PBEsol gives Σ3 (111)[1-10] symmetric tilt grain-boundary diffusion of the substitutional Co–vacancy pair, vacancy on Al sites, in CsCl-type RhAl (remark: not checked against measurements) a segregation energy from the same defect in bulk RhAl (negative if bound) of -1.08 eV.